Simulation summary

According to GGA-PBEsol, AgCrF3 in I4/mcm (spins alternating (101) planes) has a density of 5.549 g/cc and a nearest-neighbor distance averaged over all atoms of 2.079 Å.